According to r²SCAN, MnO (P6_3mc, No. 186) (remark: not the ground state) has a lowest q = 0 optical phonon frequency ν_opt (minus sign if imaginary) of 60.14 cm^-1.
At the MACE-MPA-0 (machine-learned potential) level, Al2LaPt2Sc (P-3m1, No. 164) (pressure: 8 GPa) shows a lowest q = 0 optical phonon frequency ν_opt (minus sign if imaginary) of 73.35 cm^-1.
At the GGA-PBEsol level, AgO2Sc (P6_3/mmc, No. 194) shows a lowest q = 0 optical phonon frequency ν_opt (minus sign if imaginary) of 42.69 cm^-1, an orientation-averaged phonon thermal conductivity at room temperature of 20.81 W m-1 K-1, a phonon thermal conductivity perpendicular to the c-axis at room temperature of 16.88 W m-1 K-1, a lattice thermal conductivity κL along c at room temperature of 28.66 W m-1 K-1 and an average lattice thermal conductivity of the isotopically pure crystal at room temperature of 20.88 W m-1 K-1.
According to MACE-MPA-0 (machine-learned potential), AlO3Ti (R-3, No. 148) (under biaxial strain of -0.5% in the (0001) plane) has a lowest q = 0 optical phonon frequency ν_opt (minus sign if imaginary) of 184.8 cm^-1.
At the HISS+SOC level, Cu4GaHf (F-43m, No. 216) shows a lowest q = 0 optical phonon frequency ν_opt (minus sign if imaginary) of 81.68 cm^-1.
According to rVV10, BiIn2SbSe4Te2 (Cm, No. 8) has a lowest q = 0 optical phonon frequency ν_opt (minus sign if imaginary) of 34.50 cm^-1.
According to r²SCAN, Al2As3B (I-4m2, No. 119) (under biaxial strain of +1.5% in the (001) plane) has a lowest q = 0 optical phonon frequency ν_opt (minus sign if imaginary) of 95.98 cm^-1, an orientation-averaged phonon thermal conductivity at room temperature of 39.52 W m-1 K-1, a phonon thermal conductivity perpendicular to the c-axis at room temperature of 44.53 W m-1 K-1 and an average lattice thermal conductivity of the isotopically pure crystal at room temperature of 39.72 W m-1 K-1.
At the GGA-PBEsol level, F2TeTh (Pmmn, No. 59) (ε = -2.4% along [001], all other strain components zero) shows a lowest q = 0 optical phonon frequency ν_opt (minus sign if imaginary) of 67.66 cm^-1.
At the PET-OMat-S (machine-learned potential) level, Cu2PtSc (P4/mmm, No. 123) (pressure: 10 GPa) shows a lowest q = 0 optical phonon frequency ν_opt (minus sign if imaginary) of 122.3 cm^-1.
At the GGA-PBEsol level, CsRbInGaO4 (I-4) (at 3 GPa) shows a lowest q = 0 optical phonon frequency ν_opt (minus sign if imaginary) of 77.93 cm^-1, an average electronic part of the relative permittivity of 3.722, an isotropically averaged refractive index n(λ → ∞) of 1.929 and a birefringence n∥ − n⊥ relative to the optic axis of -0.048.
At the HSE level, Mo3TaTi2 (Cmmm, No. 65) (uniaxial [100] strain of -1%) shows a lowest q = 0 optical phonon frequency ν_opt (minus sign if imaginary) of 108.2 cm^-1.
According to EAM (force field), AgTi2 (I4/mmm, No. 139) (ε = -1.5% along [001], all other strain components zero) has a lowest q = 0 optical phonon frequency ν_opt (minus sign if imaginary) of 119.2 cm^-1.
According to GGA-PBEsol, CuNiRhTa (I-4m2, No. 119) has a lowest q = 0 optical phonon frequency ν_opt (minus sign if imaginary) of 148.5 cm^-1.
At the r²SCAN level, Ag4CaP2 (Cmmm, No. 65) shows a lowest q = 0 optical phonon frequency ν_opt (minus sign if imaginary) of 71.66 cm^-1.
At the r²SCAN level, AlCoMn2 (F-43m, No. 216) (remark: doubtful: the run may have ended in a false, metastable or unconverged electronic or spin state) shows a lowest q = 0 optical phonon frequency ν_opt (minus sign if imaginary) of 169.8 cm^-1.
According to HISS, MgSrZn2 (R-3m, No. 166) (using the SrMgCu2 cell parameters) has a lowest q = 0 optical phonon frequency ν_opt (minus sign if imaginary) of 89.27 cm^-1.
According to MACE-MPA-0 (machine-learned potential), Eu2FeH6 (Fm-3m, No. 225) (under biaxial strain of +1% in the (001) plane) has a lowest q = 0 optical phonon frequency ν_opt (minus sign if imaginary) of 111.8 cm^-1.
According to r2SCAN+D3(BJ), AlF4Ga3S4 (P3m1, No. 156) has a lowest q = 0 optical phonon frequency ν_opt (minus sign if imaginary) of 71.73 cm^-1.
According to GGA-PBEsol, Hg8SeTe7 (P3m1, No. 156) has a lowest q = 0 optical phonon frequency ν_opt (minus sign if imaginary) of 12.04 cm^-1.
At the MACE-MPA-0 (machine-learned potential) level, N3RuTiW (P-6, No. 174) shows a lowest q = 0 optical phonon frequency ν_opt (minus sign if imaginary) of 80.98 cm^-1.
At the GGA-PBEsol level, BaP2Pd2 (I4/mmm, No. 139) shows a lowest q = 0 optical phonon frequency ν_opt (minus sign if imaginary) of 69.52 cm^-1, a phonon-limited basal-plane resistivity at room temperature of 57.75 μΩ-cm, an e-ph resistivity at room temperature (I ∥ c) of 108.3 μΩ-cm, an e-ph coupling constant of 1.283 and an electron mean free path λ (300 K) of 2.174 nm.
At the GGA-PBEsol level, BiI6In2Rb (R3, No. 146) shows a lowest q = 0 optical phonon frequency ν_opt (minus sign if imaginary) of 22.89 cm^-1.
At the GGA-PBEsol level, CdS2Zn (Pmn2_1, No. 31) shows a lowest q = 0 optical phonon frequency ν_opt (minus sign if imaginary) of 48.22 cm^-1, an average electronic part of the relative permittivity of 6.288 and an isotropically averaged refractive index n(λ → ∞) of 2.508.
According to r²SCAN, Al2As5BGaIn (Cm, No. 8) ((001) biaxial strain, ε∥ = +3%, ε⊥ = 0) has a lowest q = 0 optical phonon frequency ν_opt (minus sign if imaginary) of 60.11 cm^-1.
At the GGA-PBEsol level, CsKO4Sb2 (C2, No. 5) shows a lowest q = 0 optical phonon frequency ν_opt (minus sign if imaginary) of 50.54 cm^-1, an average electronic part of the relative permittivity of 3.604 and an isotropically averaged refractive index n(λ → ∞) of 1.899.
According to HSE, Br4Cu2KLi (I222, No. 23) (uniaxial [010] strain of -0.5%) has a lowest q = 0 optical phonon frequency ν_opt (minus sign if imaginary) of 32.49 cm^-1.
At the MACE-MPA-0 (machine-learned potential) level, NiSiTa (F-43m, No. 216) (pressure: 15 GPa) shows a lowest q = 0 optical phonon frequency ν_opt (minus sign if imaginary) of 230.1 cm^-1.
At the r²SCAN level, AlCMo2 MAX phase (P6_3/mmc, No. 194) shows a lowest q = 0 optical phonon frequency ν_opt (minus sign if imaginary) of 79.61 cm^-1.
At the PET-OMat-S (machine-learned potential) level, NbW2Mo9 (Immm) (+0.75% biaxial strain in the (010) plane) shows a lowest q = 0 optical phonon frequency ν_opt (minus sign if imaginary) of 129.0 cm^-1.
According to r2SCAN+D3(BJ)-ATM, Cs3RbS2 (P-4m2) (at 0.5 GPa) has a lowest q = 0 optical phonon frequency ν_opt (minus sign if imaginary) of 43.06 cm^-1, an average electronic part of the relative permittivity of 3.277, an isotropically averaged refractive index n(λ → ∞) of 1.810 and a birefringence n∥ − n⊥ relative to the optic axis of 0.000.
At the MACE-MPA-0 (machine-learned potential) level, Ti3TaIn2 (P4/mmm) (at 7.5 GPa) shows a lowest q = 0 optical phonon frequency ν_opt (minus sign if imaginary) of 90.61 cm^-1.
According to PET-OMat-S (machine-learned potential), CoRu7 (Fm-3m, No. 225) has a lowest q = 0 optical phonon frequency ν_opt (minus sign if imaginary) of 94.30 cm^-1.